Formula, Space group, Case, Method, Remark, Result
bare molybdenum (110) substrate, -, "band of the rock of CH3 bonded to C (mixed with the C-C stretch of CH3 bonded to C; the highest in wavenumber of 8 such; 2 modes per cell) at the reacting site after the step SiH3(NiPr2) → SiH3* + NiPr2*, supercell cross-section 1.1 nm²", r2SCAN+rVV10, the product may have lower forms, relative weight of the specified vibration in the band 54 %
the reaction Ir(cod)* → Ir(cyclo[CCH2CH2CHCHCH2CH2CH])* + H* on Ir(100), -, "cod: 1,5-cyclooctadiene", RPBE//rev-vdW-DF2, -, barrier height from the adsorbed reactant to the transition state 0.92 eV
amorphous oxide with a metal composition of In:Ga:Zn = 2:1:3, -, "In atom (with a share of the trapped electrons; neighbours O at 2.08, 2.21, 2.22 and 2.32 Å; nearest metal Zn at 2.71 Å; 2.45 Å from the defect) at an O vacancy holding one H (charge -1; as H on metal; the missing O was bonded to 2 In and 1 Ga; nearest metals Ga at 2.0 Å, In at 2.4 Å, In at 2.4 Å, Zn at 3.1 Å and Ga at 3.1 Å)", r2SCAN, "not checked against measurements; a learned potential made the glass; it may ionize in a larger cell; metals trap two of the electrons, and in HSE06 such forms are almost never as stable as charge +1; includes a lasting rearrangement of the glass; without the cell's charged background, about 0.2 eV higher per unit of positive charge; with the core hole its sign may differ", "In 1s XPS binding energy shift (initial-state approximation) referenced to the mean of all In sites in the defect-free film 0.35 eV; In 1s BE shift (initial state only, same atom, defective minus pristine) 0.24 eV"
amorphous oxide with a metal composition of In:Ga:Zn = 2:1:2, -, "O atom (neighbours Ga at 1.82 Å (which has 4 O), Zn at 2.00 Å (4 O), In at 2.16 Å (5 O), In at 2.40 Å (6 O)), undefected host, quenched structure no. 7, broadening width 1 eV, energies corrected to reproduce the experimental peak in ZnO", LAK with a full core hole on r2SCAN geometries, such values missed their lab check; a learned potential made the glass, leading-edge position of the O K-edge XAS at σ_abs = 0.25 Mb 532.02 eV; center of gravity of the O K-edge absorption from 528 to 548 eV 538.52 eV; O K-edge NEXAFS peak position (1st of 3) 533.6 eV; energy position of oxygen K-edge XANES peak 2 of 3 535.5 eV; hν at O K-edge XAS peak 3 of 3 538.8 eV
TaTiN2, No. 141, "Nb_{Ti} defect, ordered alloy", optB86b-vdW on r2SCAN geometries, not checked against measurements, dissolution energy of Nb with elemental bulk Nb and Ti as reference states 1.86 eV
m-hafnium dioxide, -, "V_{O}-C_{O} complex, on O bonded to 4 Hf at 2.20 Å on average and O bonded to 3 Hf at 2.08 Å on average, magnetization 1 μB per cell at charge -1 and 0 μB per cell at charge -2, not the lowest-energy form at charge -2", r2SCAN, -, configuration coordinate displacement ΔQ for the -1/-2 transition 3.21 amu^½ Å; largest atomic displacement between the -1 and -2 charge states 0.14 angstrom
bilayer of GaSe-type Ga2SSe (S-Ga-Ga-Se from the bottom) on ZrS2 midway between AbC AccA and AbC BaaB stacking, -, "stacking written from the bottom layer up, anion sites capitalized, lattice mismatch fully accommodated by strain", HSE06-D3(BJ) on r2SCAN+rVV10 geometries, not checked against measurements, electrostatic potential step Δφ across the slab (vacuum above minus below) 223.6 mV
amorphous oxide with a metal composition of In:Ga:Zn = 1:3:6, -, "O atom (neighbours Zn at 1.90 Å (which has 4 O), Zn at 1.92 Å (4 O), Zn at 1.96 Å (4 O), Zn at 2.34 Å (4 O); 2.35 Å from the defect) at an O vacancy (charge 0; the missing O was bonded to 1 Ga and 3 Zn; nearest metals Zn at 1.5 Å, Ga at 1.6 Å, Zn at 2.0 Å, Zn at 2.7 Å and Zn at 3.5 Å), broadened by 1 eV, energy scale aligned to the experimental peak of ZnO", LAK with a full core hole on r2SCAN geometries, not checked against measurements; a learned potential made the glass, O K-edge absorption cross section at the 1st of 4 peaks 1.02 Mb; O K-edge absorption cross section at the 2nd of 4 peaks 0.72 Mb; oxygen K-edge X-ray absorption cross section at peak 3 of 4 0.44 Mb; absolute height of the 4th of 4 oxygen K-edge XAS peaks 0.49 Mb
zircon (ZrSiO4), -, "N_{O}-F_{O} complex, charge -1, spin 1/2, about Cs symmetry, nucleus: Zr with 7 O at 2.15 to 2.32 Å and 1 F at 2.26 Å, with the most spin", PBEsol on HSE06 geometries, "hardly checked against measurements for such a metal; this charge is never the stable one; much of the isotropic part may be the PAW potential's error; the isotropic part is numerically unsure by about 3 MHz; the orbital term is left out, and may be large; the isotropic part lacks core polarization", ⁹¹Zr isotropic hyperfine coupling constant 93.9 MHz
aqueous cleavage of the Ge-O bond of Ge(GeH3)2(OH)-OGeH3 (a cluster model of germanium's native oxide) by F⁻, -, "with 3 extra explicit water molecules and 1 M etchant, via an associative route", LC-ωPBE-D3(BJ)/SMD//B3LYP-D4, this method missed its lab check, Gibbs free energy barrier at 25 °C (largest rise from the reactants or any preceding minimum) 83.3 kJ mol⁻¹; base-10 logarithm of the per-bond Eyring rate in s⁻¹ at 25 °C and an etchant concentration of 1 mol L⁻¹ -1.8
B diffusion along the (10-13)[1-210] symmetric tilt grain boundary in hcp Ru, -, -, RPBE, the same calculation in r2SCAN missed its lab check, segregation energy from the energetically most favorable site in bulk ruthenium (negative if exothermic) -1.81 eV
Al4Sb3As, No. 215, "Pt_{Al} defect, ordered alloy", DD-RSH-CAM, -, nearest-neighbor Pt-As distance (charge state -2) 2.45 angstrom; magnitude of the Pt displacement from its lattice site for defect charge -2 0.14 angstrom
"Si(110), with one H on each top Si atom", -, "etch step (*Si)(*SiH)2Si• + SF4(g) → (*Si)(*SiH)2SiF + SF3(g) (the dangling bond taking F from SF4), 1.25 nm² cell", r2SCAN+rVV10, a structure isn't fully relaxed, post-reaction outward dipole of the simulation cell minus that of the pre-reaction surface (any gas-phase product excluded) -0.09 e Å
amorphous GaZnO_x (Ga/Zn = 1/1), -, "O atom (bonded to 3 Ga; to 2 Ga without the defect; 2.60 Å from the defect) at interstitial H (charge -1; as H on metal; nearest metals Ga at 1.5 Å, Zn at 2.1 Å, Ga at 2.7 Å, Zn at 2.9 Å and Ga at 3.1 Å)", r2SCAN, "such values missed their lab check; a learned potential made the glass; usually not the lowest form at this charge; includes a lasting rearrangement of the glass; the sign means little, as η is near 1", ¹⁷O NMR quadrupolar coupling parameter C_Q 3.51 MHz; quadrupole asymmetry parameter η 0.98
regular O atom near the interface of amorphous SiO2 on β-Ga2O3(-201), -, "1.0 Å into the β-Ga2O3 from interface 1, total charge +1, reaction: O-H → H on another O, sought towards the channel's middle", HSE06 + transition-state theory with a kT/h prefactor, one path at one site in one model; not checked against measurements, "order of magnitude, log10(k/s⁻¹), of the forward rate with zero-point vibrational energy correction at 125 °C -10.9; order of magnitude, log10(k/s⁻¹), of the forward rate with zero-point vibrational energy correction at 400 °C -1.0; log10 k_−1 (k_−1 in s⁻¹, reverse step, ZPE-corrected) at 125 °C -10.3; log10 k_−1 (k_−1 in s⁻¹, reverse step, ZPE-corrected) at 400 °C -0.6"
RuSi (ruthenium monosilicide), No. 221, "bromine trapped by the ruthenium vacancy, Br coordinated by 8 Si and 4 Ru", r2SCAN+rVV10 on rescaled r2SCAN geometries, "not checked against measurements; the small cell strains the interstitial, raising its energy", "ZPE-uncorrected E_bind(Br_i–vacancy) with attraction taken as positive 5.12 eV; Br–vacancy binding energy (relative to interstitial Br, positive for attraction, with r2SCAN ZPE correction) 5.13 eV"
wurtzite AlN, P63mc, "O on N's site next to Ti on Al's site, charge +1, spin 1/2, about Cs symmetry", DD-PBE0 on HSE06 geometries, -, combined contribution of all aluminum atoms to the net spin magnetisation 0.04 electrons; combined contribution of all nitrogen atoms to the net spin magnetisation 0.04 electrons; combined contribution of all oxygen atoms to the net spin magnetisation 0.03 electrons; combined contribution of all titanium atoms to the net spin magnetisation 0.89 electrons
gaseous LaH(iPr)2, -, name: hydridodiisopropyllanthanum, ωB97X-D3(BJ), -, center-to-ligand La-H separation 2.174 angstrom; center-to-ligand La-C separation 2.459 angstrom; angle between two La–C bonds 122 deg; C–La–H valence angle 116 deg
AlIr, No. 221, Sc_{Al} defect, r2SCAN, -, net Bader charge of scandium 1.59 e; local magnetic moment on Sc 0 Bohr magnetons; relaxation volume 6.0 Å^3; closest Sc-Ir contact 2.65 angstrom; closest Sc-Al contact 3.00 angstrom
amorphous In-Ga-Zn oxide (In:Ga:Zn = 3:2:1), -, "In atom (bonded to 5 O and 1 H; to 6 O without the defect; 2.24 Å from the defect) at an O vacancy holding two H (charge +2; as one H on metal and a hydroxyl; the missing O was bonded to 3 In and 1 Ga; nearest metals In at 2.1 Å, In at 2.2 Å, Ga at 2.4 Å, In at 2.4 Å and Ga at 3.7 Å)", HSE06 on r2SCAN geometries, "such values missed their lab check, which had only other elements; a learned potential made the glass", C_Q(¹¹⁵In) 297 MHz
α-cristobalite SiO2(101) with 4.9 single silanols per nm², -, "band of the O-H stretch of OH bonded to Si (one mode per cell) at the reacting site after the step O-Ru(C5H5)* + H2O → O-Ru(OH)* + CpH (earlier: RuCp2 binds at O-H and loses Cp as CpH), 1.6 nm² cell", rev-vdW-DF2, such values missed their lab check in r2SCAN+rVV10; the product may have lower forms, vibrational frequency in the harmonic approximation 3675 cm-1
4H-SiC slab with SiO2-covered polar surfaces, -, C atom (bonded to 1 C at 1.58 Å and 3 Si at 1.91 to 1.95 Å; 1.7 Å from the defect's centre; 3.2 Å into the 4H-SiC from the interface at the C face (000-1) of 4H-SiC) at a Si vacancy (charge +1; spin moment 1 μB; 3.8 Å into the 4H-SiC from the interface at the C face (000-1) of 4H-SiC) in a stack, PBEsol ΔSCF on HSE06 geometries, atoms' shifts narrowly missed their lab check; one small model of the interface; atoms move off their sites, C 1s initial-state shift with respect to the average binding energy in the interior of the 4H-SiC without the defect 1.22 eV; final-state contribution to the C 1s core-level shift relative to the mean line inside defect-free 4H-SiC -0.07 eV
the gas-phase ligand exchange TaBr5 + SiH2I2 → TaBr4I + SiH2BrI, -, -, transition-state theory with Eckart tunneling on PW6B95-D3(BJ)//ωB97X-D3(BJ), not checked against measurements, log₁₀[k∞(100 °C)/(cm³ molec⁻¹ s⁻¹)] -22.9; log₁₀[k∞(200 °C)/(cm³ molec⁻¹ s⁻¹)] -21.5; log₁₀[k∞(300 °C)/(cm³ molec⁻¹ s⁻¹)] -20.5; log₁₀[k∞(400 °C)/(cm³ molec⁻¹ s⁻¹)] -19.8
transition state of the gas-phase ligand exchange Sc(Me-amd)Cp2 + SiH2Cl2 → ScCp2Cl + SiH2ClN(C(CH3)(NCH3))(CH3), -, "singlet path, step 2 of 2; Me-amd: N,N'-dimethylacetamidinate", ωB97X-D3(BJ), -, distance between the Sc and N atoms whose bond is broken in the reaction 2.25 angstrom; Mayer bond order for the scandium–nitrogen bond that undergoes cleavage in the reaction 0.46; distance between the Si and Cl atoms whose bond is broken in the reaction 2.40 angstrom; Mayer bond order for the silicon–chlorine bond that undergoes cleavage in the reaction 0.57; r(Sc–Cl) for the bond made in the reaction 2.51 angstrom; MBO(Sc–Cl) for the bond formed during the reaction 0.62